Simulation summary

formula & system & method & computed largest gap near E_F [eV] & computed E_LUMO − E_HOMO [eV] \\
\hline
ZrBrCl & neutral Br-on-Cl antisite in a sheet, 36-atom cell & r2SCAN+rVV10+SOC & 1.062 & 1.062 \\